First-principles data

When tungsten digermanide (space group #139) ([001] axis strained uniaxially by +0.75%) is calculated with DFT-PBEsol, the density of states within about 0.2 eV of the Fermi level is 0.297 states/eV per atom, the mean Fermi velocity is 4.731 10⁵ m/s, the energy relative to the unstrained cell is 0.865 meV/atom and the uniaxial stress, positive in tension is 2.461 GPa. We ran DFT (r2SCAN) on fluorite-type cobalt disilicide (+2.4% (001) biaxial strain) and found that its density of states within about 0.2 eV of the Fermi level is 0.331 states/eV per atom, its mean Fermi velocity is 7.604 10⁵ m/s, its energy relative to the unstrained cell is 9.919 meV/atom and its mean in-plane stress, positive in tension is 5.505 GPa. We ran DFT-PBE on TiMoCoAu (space group P4mm) and found that its density of states within about 0.2 eV of the Fermi level is 1.019 states/eV per atom and its mean Fermi velocity is 2.637 10⁵ m/s. We ran MS2 on Ru2B3 (space group P63/mmc) and found that its density of states within about 0.2 eV of the Fermi level is 0.188 states/eV per atom.